Within r2SCAN with HSE06 band edges, Ir at the Zn position in MgZn7Se8 in F-43m (chemically ordered alloy, 4b position with a first shell of 4 Se at a mean radius of 2.47 Å, growth most favourable to this defect, μ − μ_element = 0 eV for Ir and -1.08 eV for Zn) (remark: not checked against measurements) is found to have a formation energy with Fermi level at valence band top (charge +3) of 1.33 eV, a formation energy with Fermi level at valence band top (charge +2) of 1.24 eV, a formation energy with Fermi level at valence band top (charge +1) of 1.63 eV, a formation energy with Fermi level at valence band top (charge 0) of 2.47 eV, a formation energy with Fermi level at valence band top (charge -1) of 4.73 eV and a formation energy with Fermi level at valence band top (charge -2) of 7.95 eV.
Within r2SCAN+rVV10, Sr-site co-doped Ruddlesden-Popper Sr4Ti3O10 (2 La + 2 Na per 2-formula-unit cell) (lowest arrangement found, stress-free, space group Pc, the ideal Ruddlesden-Popper cell's axes a ≤ b) (remark: not checked against measurements; the Ruddlesden-Popper cell can't hold tilts that may lower it; its symmetry isn't settled; includes local shifts around the defects) is found to have a mean polar displacement of Ti along a of 0.000 Å, a mean polar displacement of Ti along b of 0.000 Å and a mean polar displacement of Ti along c of 0.034 Å.
Within HSE06 on r2SCAN geometries, fluorine interstitial at the Al-core 30-degree Shockley partial in AlP in F-43m (Burgers vector 1/6⟨112⟩, line along ⟨110⟩, glide plane (111), core structure: glide set, with its core atoms paired along the line, one defect per 15.5 Å of line) (remark: not checked against measurements) is found to have a most stable charge state (at the core, Fermi level 55% of the way up the gap) of -1 e, a most stable charge state (in the bulk, Fermi level 55% of the way up the gap) of -1 e and a transition level above the bulk valence band (+1/-1, in the bulk) of 0.67 eV.
the reaction Si3H8* + F* → SiH3SiH2SiH2* + HF* on Si-terminated C54-TiSi2(111) precovered with 13.2 F per nm² (1.36 nm² cell) was studied in r2SCAN+rVV10//rev-vdW-DF2 (remark: the same calculation in rev-vdW-DF2 missed its lab check on clean surfaces' barriers; the layer has a lower arrangement that the search missed; the barrier may be too high, as the path starts above the reactants' lowest state; the surface itself rearranges; the layer rearranges into a lower form than its reference; the search may have missed a lower arrangement of the layer; may include a further rebuilding of the surface; the layer is metastable; it binds differently on the clean surface), where its energy of the transition state less that on the clean surface, both relative to the gas equals 0.40 eV.
Within RPBE//r2SCAN+rVV10, the etch step (*Si)2(*SiI)SiI + Br(g) → (*Si)2SiIBr + *SiI• (Br• breaking the Si-Si dimer bond) on I-terminated Si(100)-(2×1), one I per dimer atom (surface area of 1.18 nm² per cell) (remark: not checked against measurements; includes the strain of a crowded layer; other bonds change too; without the halogen atom's spin-orbit coupling) is found to have a reaction energy (from the separated reactants to the product, at the best site found) of 0.90 eV.
Within optB88-vdW on rev-vdW-DF2 geometries, an ordered monolayer of the phosphonic acid C8H19O3P (R-PO(OH)2 → RPO3* + H2, R = octyl) on bare Ta(110) surface (remark: this kind of calculation missed its lab check) is found to have a packing density with the lowest energy per molecule (out of 3.72, 4.35 and 5.21) of 3.72 molecules/nm².
sphalerite-structure AlN:(In,La) with 8.33 at.% In and 8.33 at.% La relative to all cations (zero external stress, random alloy modelled by one Al40In4La4N48 SQS) was studied in LDA (remark: not checked against measurements), where its energy relative to the wurtzite phase equals 43.8 meV per formula unit.
An O atom (bonded to 4 Zn; 3.11 Å from the defect) at interstitial H (charge -1; as H on metal; nearest metals Zn at 1.8 Å, In at 2.0 Å, Zn at 2.8 Å, Zn at 3.0 Å and In at 3.0 Å) in amorphous ternary oxide containing indium and zinc in a mole ratio of 1 to 2 was studied in LAK on r2SCAN geometries (remark: such values missed their lab check; a learned potential made the glass; usually not the lowest form at this charge), where its quadrupole coupling C_Q of ¹⁷O equals -3.19 MHz.
Within r2SCAN on HSE06 geometries, Cu at the Sn position in tetragonal rutile SnO2 (charge 0, spin 3/2, about C2v symmetry, nucleus: Cu with 6 O at 1.92 to 2.08 Å, part of the defect and with the most spin) (remark: transition-metal guests' couplings missed their lab check; the ground state is unsure; the orbital term is left out, and may be large) is found to have an axial ⁶³Cu hyperfine coupling b (A∥ = a + 2b) of -8.86 MHz.
A C atom (bonded to 3 H and N; one of 4 alike) of intact adsorbed W(NtBu)2(NMe2)2 on bare β-Si3N4(0001) (coverage 0.67 per nm²) was studied in HSE06 ΔSCF on r2SCAN+rVV10 geometries (remark: its lab check passed, but had no case like this; the surface is metastable, as it has a lower form; partly dissociated, with a bond stretched by over 18%), where its core-level C 1s binding energy (from the vacuum level of the adsorbate-free surface, calibrated to one measured line) equals 291.06 eV.
Within r²SCAN, the (111) surface of AlAs in F-43m (19.7 Å slab, with a stepped cut in a cell of 8.03 × 8.03 Å at 60°, on one of the slab's two faces, for the outermost As atom) (remark: may depend on the slab's thickness) is found to have a Bader charge of -1.84 e and a shortest As-Al distance of 2.388 Å.
Within HSE, Mg on B's site next to interstitial H in BN in F-43m (charge +1, spin 1/2, about Cs symmetry, nucleus: H with 1 N at 1.00 Å, part of the defect, 3.92 Å from the atom with the most spin) (remark: probably depends on the cell's size) is found to have a principal ¹H hyperfine value (smallest in size) of 0.46 MHz, a principal ¹H hyperfine value (middle in size) of -1.52 MHz and a principal ¹H hyperfine value (largest in size) of -1.87 MHz.
Within LDA, polar orthorhombic (Pca21) ZrO2 with Nd on 6.25% of the cation sites and compensating vacancies on 1.56% of the O sites ((111) film at -2% biaxial strain, one quasi-random Zr30Nd2O63 cell) (remark: not checked against measurements; functionals disagree widely) is found to have a mean static permittivity (at fixed strain) of 42.3, a static permittivity normal to the film (at fixed strain) of 42.2, a static permittivity along the long axis a (at fixed strain) of 21.9, a static permittivity along b (at fixed strain) of 29.4 and a static permittivity along the polar axis c (at fixed strain) of 75.5.
Within r2SCAN on r2SCAN+rVV10 geometries, a C atom (bonded to 2 H, C and Zn, and to Al of the surface; C-C 1.55 Å, C-Zn 1.98 Å, C-surface Al 2.27 Å) of intact adsorbed ZnEt2 on F/AlN(0001) at θ = 0.75 F per surface Al (adsorbed at an areal density of 1.00/nm²) (remark: the slab has an unscreened polarization field; at best metastable, as a reacted form is lower; a bond of the surface opens) is found to have a Bader charge of C (ground state) of -0.70 e, a Bader charge of C (with the core hole, counting its charge) of -1.34 e and an adsorbate's gain of Bader electrons with the core hole (which overstates the charge transfer) of 0.21.
Within r²SCAN, As solute at the Σ5(210)[001] STGB in bcc Mo (solute on the roomiest Mo site, 0.89 nm² of boundary per solute atom) (remark: this method missed its lab check) is found to have a segregation energy from a substitutional site in bulk Mo (negative if bound) of -0.25 eV.
An O atom (neighbours Ga at 1.97 Å (which has 5 O), In at 2.24 Å (4 O), In at 2.24 Å (6 O), In at 2.28 Å (5 O); 2.61 Å from the defect) at an O vacancy (charge 0; the missing O was bonded to 3 In and 1 Ga; nearest metals In at 1.7 Å, In at 2.0 Å, Ga at 2.4 Å, In at 2.7 Å and In at 3.6 Å) in amorphous ternary oxide containing indium and gallium in a mole ratio of 3 to 1 (1 eV smearing, energy calibration from the experimental ZnO peak position) was studied in r2SCAN with a full core hole (remark: not checked against measurements; a learned potential made the glass), where its peak cross-section of the O K-edge absorption (1st of 2 peaks) equals 1.28 Mb and its peak cross-section of the O K-edge absorption (2nd of 2 peaks) equals 0.56 Mb.